Calculated properties

* HfZrO4 [Pc], Mg on Hf's site next to a vacancy of O, on the O site with 2 Hf + 1 Zr neighbours at a mean 2.11 Å, net spin 0 μB at charge +2 and 1 μB at charge +1: DD-r²SCAN (remark: one charge is never the lowest (negative U); one vibration describes it poorly; the host also self-traps holes; from an extrapolated curve; such barriers missed their lab check, and real ones can be far lower) activation barrier for capture of a hole at charge +1, Marcus model 0.36 eV
* diamond-cubic Ge [Fd-3m], point defect S_Ge, ground-state configuration in each charge state: r²SCAN minimum principal component of the elastic dipole tensor for q = 0 (positive = expansive) -2.5 eV, intermediate eigenvalue of the elastic dipole tensor in charge state 0 (positive for lattice expansion) -2.5 eV, largest principal value of the elastic dipole tensor in charge state 0 (positive for lattice expansion) 9.8 eV
* clean TiN(100) slab, O atom (bonded to W, and to Ti of the surface) of intact adsorbed WOCl4, adsorbed at an areal density of 0.86/nm²: PBEsol ΔSCF on r²SCAN+rVV10 geometries (remark: its lab check passed, but had no case like this) O 1s core-level binding energy (CLBE, Fermi-level reference, aligned to one measured peak) 530.33 eV
* amorphous oxide with a metal composition of In:Ga:Zn = 2:1:2, O atom (bonded to 2 In and 2 Zn at 1.96 to 2.20 Å), no defects, quench #5: HSE06 on r²SCAN geometries (remark: such values missed their lab check; a learned potential made the glass) C_Q (e²qQ/h) of ¹⁷O -2.53 MHz
* one palladium atom adsorbed on the bare (0001) face of β-phase Si3N4: transition-state theory on r²SCAN+rVV10 (remark: this method missed its lab check on barriers; the surface is metastable, as it has a lower form) k_hop per path along the easiest direction (T = 25 °C) 1.4e-24 s⁻¹, k_hop per path along the easiest direction (T = 100 °C) 3.4e-17 s⁻¹, k_hop per path along the easiest direction (T = 250 °C) 9e-09 s⁻¹, k_hop per path along the easiest direction (T = 400 °C) 0.00042 s⁻¹
* In2O3 in the amorphous state, O atom (bonded to 4 In; 1.75 Å from the defect) at interstitial H (charge -1; as a hydroxyl; nearest metals In at 2.3 Å, In at 2.6 Å, In at 2.7 Å, In at 2.9 Å and In at 3.0 Å): r²SCAN (remark: such values missed their lab check; a learned potential made the glass; metals trap two of the electrons, and in HSE06 such forms are almost never as stable as charge +1; includes a lasting rearrangement of the glass) C_Q (e²qQ/h) of ¹⁷O -2.20 MHz, EFG asymmetry parameter η 0.21
* amorphous oxide with a metal composition of In:Ga:Zn = 10:1:1, O atom (bonded to 2 In and 1 Ga; 3.86 Å from the defect) at an O vacancy holding one H (charge -1; as H on metal; the missing O was bonded to 4 In; nearest metals In at 1.7 Å, In at 1.9 Å, In at 2.6 Å, In at 2.6 Å and In at 4.0 Å): HSE06 on r²SCAN geometries (remark: such values missed their lab check; a learned potential made the glass; it may ionize in a larger cell; metals trap two of the electrons, and in HSE06 such forms are almost never as stable as charge +1) C_Q (e²qQ/h) of ¹⁷O 5.32 MHz
* CoSi2 [Fm-3m], cleavage through a sheet of Ti on Co sites in the (111) plane, fluorite-type structure, 2.05 Ti per nm² or 1 per 4 primitive cells of the plane, neutral cell, cut between atomic planes 1.53 Å apart, with Si outermost on both sides, with Ti in the crystal before cleaving: r²SCAN Ti Bader charge 1.16 e, minimum Ti-Si distance 2.498 angstrom, elongation along the sheet normal 0.12 angstrom
* reaction TiCpCl3* → TiCpCl2* + Cl* on Al-terminated γ-TiAl(110) precovered with 6.6 H per nm², 1.37 nm² surface supercell: rev-vdW-DF2 (remark: this method missed its lab check on clean surfaces' barriers; counts from the reactant's rearranged layer; the top may be too high, as its layer is in a higher form than the reactant's) apparent activation energy relative to the gas-phase reactant -1.65 eV
* a free-standing (001) film of 6 cation layers cut from antipolar orthorhombic (Pbca) HfO2, indexed on a 10.0 × 5.2 × 5.0 Å cell, bare, doped with 1 La for Hf and 1 interstitial H per 52 Å² cell, dopants in the second cation layer: r²SCAN+rVV10 (remark: not checked against measurements; includes a move of the H to the surface) dissolution energy of hexagonal La2O3 together with H2O (displaced host cations form monoclinic HfO2) -0.710 eV per La, change in vacuum-level offset upon doping (face nearer the dopants minus far face) -0.99 eV
* monoclinic ZrO2 [P21/c], point defect Mn_Zr, charge -2, spin 5/2, about C1 symmetry, nucleus: Mn with 7 O at 2.09 to 2.45 Å, part of the defect and with the most spin: HSE (remark: transition-metal guests' couplings missed their lab check; the orbital term is left out, and may be large) manganese-55 hyperfine tensor eigenvalue closest to zero -167 MHz, ⁵⁵Mn principal hyperfine coupling constant of intermediate magnitude -167 MHz, largest-magnitude principal value of the ⁵⁵Mn hyperfine tensor -169 MHz, core-polarization contribution to the ⁵⁵Mn isotropic hyperfine constant -240 MHz
* a-HfO2 functionalized with OH at 6.7 groups/nm², Cl atom (bonded to Si; one of 2 alike) of intact adsorbed SiCl2, adsorbed at an areal density of 0.84/nm²: r²SCAN on r²SCAN+rVV10 geometries (remark: one small patch, and a learned potential made the glass; a bond of the surface opens) net Bader charge of the chlorine atom in the ground state -0.78 e, Bader charge of Cl with the core hole (hole charge included) -0.01 e, number of electrons gained by the adsorbate on core-hole formation from Bader analysis, which overestimates the charge transfer 0.18, spread of initial-state Cl 2p3/2 binding-energy shifts over like sites (maximum minus minimum) 0.19 eV
* NiSi [Pnma], randomly placed Zr atoms on Si sites, 3.1 per 100 lattice sites, or 6% of the Si sites: GGA-PBEsol (remark: many defects may have changed form on relaxing) typical Zr–Zr NN distance 4.38 angstrom, typical separation of Zr from its nearest Si neighbour 2.76 angstrom, typical separation of Zr from its nearest Ni neighbour 2.48 angstrom, typical Si–Si NN distance 2.64 angstrom, typical separation of Si from its nearest Ni neighbour 2.27 angstrom, typical Ni–Ni NN distance 2.60 angstrom
* gaseous YEt2(NH2), name: amidodiethylyttrium: binary-encounter-Bethe (BEB) theory on G0W0 levels//ωB97X-D3(BJ) (remark: not checked against measurements) σ_ion (total, electron impact, 50 eV) 20.6 Å², σ_ion (total, electron impact, 70 eV) 21.3 Å², σ_ion (total, electron impact, 100 eV) 20.4 Å², σ_ion (total, electron impact, 200 eV) 15.9 Å², σ_ion (total, electron impact, 500 eV) 9.16 Å², σ_ion (total, electron impact, 1000 eV) 5.51 Å²
* In_Al near the a-Al2O3/bixbyite In2O3(001) interface, site in the amorphous Al2O3 film, 1.4 Å off interface 1, CN = 4 (O): HSE (remark: one site in one model) total spin moment in charge state 0 0.00 μB, d_min of the In atom (bond to O, q = 0) 1.998 angstrom, q_IAO(In), charge state 0 1.27 e
* non-crystalline Ga-Zn oxide of metal composition Ga:Zn = 1:1, O atom (neighbours Ga at 1.91 Å (which has 4 O), Zn at 1.92 Å (4 O), Zn at 1.98 Å (4 O), Zn at 2.17 Å (4 O); 3.84 Å from the defect) at an O vacancy (charge 0; the missing O was bonded to 2 Ga and 1 Zn; nearest metals Ga at 1.5 Å, Ga at 1.7 Å, Ga at 3.5 Å, Ga at 3.6 Å and Zn at 3.6 Å), 1 eV broadening applied, energy calibrant: measured ZnO peak: LAK with a full core hole on r²SCAN geometries (remark: not checked against measurements; a learned potential made the glass; includes a lasting rearrangement of the glass) peak absorption cross section at the oxygen K edge (1st peak out of 3) 1.08 Mb, absolute height of the 2nd of 3 peaks in the oxygen K-edge absorption spectrum 1.03 Mb, O K-edge NEXAFS cross section at the 3rd of 3 maxima 0.37 Mb
* diamond cubic Si, Pt_Si-Sn_Si associate, charge +1, spin 1/2, about Cs symmetry, nucleus: Pt with 3 Si at 2.34 to 2.35 Å and 1 Sn at 2.59 Å, part of the defect, 2.35 Å from the atom with the most spin: DD-PBE0 on HSE06 geometries (remark: transition-metal guests' couplings missed their lab check; the orbital term is left out, and may be large) axial hyperfine parameter b for platinum-195 (defined by A∥ = a + 2b) 235 MHz
* AlN(10-10) surface with every topmost Al capped by one OH and every topmost N by one H, C atom (bonded to 3 H and In; one of 3 alike) of intact adsorbed InMe3, adsorbed at an areal density of 1.08/nm²: HSE06 ΔSCF on r²SCAN+rVV10 geometries (remark: not checked against measurements; the surface is metastable, as it has a lower form) C 1s CLS (ref.: C bonded to 3 H and In in InMe3 gas) -1.45 eV
* the gas-phase protolysis Ti(CH3)Cl3 + HI → TiCl3I + CH4: ωB97X-D3(BJ) r_Ti–I (new bond in product 1) 2.50 angstrom, Mayer bond index for the Ti-I bond formed in the first product 1.30, Hirshfeld atomic charge of titanium in product 1 0.36 e, length of the new hydrogen–carbon bond in the second reaction product 1.10 angstrom, MBO(H–C) for the new bond in the second product 1.00
* amorphous In-Ga oxide (In:Ga = 1:5), O atom (bonded to 3 Ga; 2.90 Å from the defect) at an O vacancy (charge 0; the missing O was bonded to 3 Ga; nearest metals Ga at 1.5 Å, Ga at 1.5 Å, Ga at 3.4 Å, Ga at 3.7 Å and Ga at 3.7 Å): HSE06 on r²SCAN geometries (remark: such values missed their lab check; a learned potential made the glass; includes a lasting rearrangement of the glass) C_Q (e²qQ/h) of ¹⁷O 5.84 MHz
* polar o-Hf0.5Zr0.5O2 with 12.5% of the cations replaced by Ti, in-plane cell vectors of the polar phase's (001) plane scaled by -2% biaxial strain, own orientation of lowest energy, one special quasi-random Hf14Zr14Ti4O64 cell: LDA (remark: not checked against measurements) film energy relative to the polar orthorhombic phase (Pca2_1) film -21.7 meV per formula unit
* gas-phase oxidative addition MoHCp(CO)2 + Si2H6 → MoH(SiH3)2Cp(CO)2: transition-state theory with Eckart tunneling on ωB97M-V//ωB97X-D3(BJ) (remark: this method missed its lab check on rates; overstated, as the saddle lies below the reactants; may be far slower at low pressure) log10(k_∞/k_coll) at 100 °C -1.5, log10(k_∞/k_coll) at 200 °C -2.4, log10(k_∞/k_coll) at 300 °C -2.9, log10(k_∞/k_coll) at 400 °C -3.3
* LiNbO3-type TaLiO3, point defect Ag_Li: HSE Ag–O nearest-neighbour bond length for charge +4 1.97 angstrom, off-centre displacement of the Ag atom at charge +4 0.29 angstrom, Ag–O nearest-neighbour bond length for charge +3 2.00 angstrom, off-centre displacement of the Ag atom at charge +3 0.23 angstrom, Ag–O nearest-neighbour bond length for charge +2 2.14 angstrom, off-centre displacement of the Ag atom at charge +2 0.15 angstrom
* amorphous In-Ga oxide (In:Ga = 3:1), In atom (bonded to 6 O; 3.71 Å from the defect) at an O vacancy holding two H (charge +2; as one H on metal and a hydroxyl; the missing O was bonded to 2 In and 2 Ga; nearest metals Ga at 1.8 Å, In at 2.4 Å, Ga at 2.4 Å, In at 2.4 Å and Ga at 3.4 Å): r²SCAN (remark: such values missed their lab check, which had only other elements; a learned potential made the glass) ¹¹⁵In quadrupolar coupling constant C_Q -281 MHz, EFG asymmetry parameter η 0.75